Simulation summary

* monoclinic hafnia, Zr_Hf-Cu_i, charge +2, spin 1/2, about C1 symmetry, nucleus: O with 1 Cu at 1.90 Å and 3 Hf at 2.14 to 2.20 Å, 1.9 Å from the atom with the most spin, the higher in isotropic coupling's size of 2 such: HSE06 principal ¹⁷O hyperfine value (smallest in size) -16.0 MHz, principal ¹⁷O hyperfine value (middle in size) -16.1 MHz, principal ¹⁷O hyperfine value (largest in size) -65.9 MHz, core-polarization part of the isotropic ¹⁷O hyperfine coupling 13.2 MHz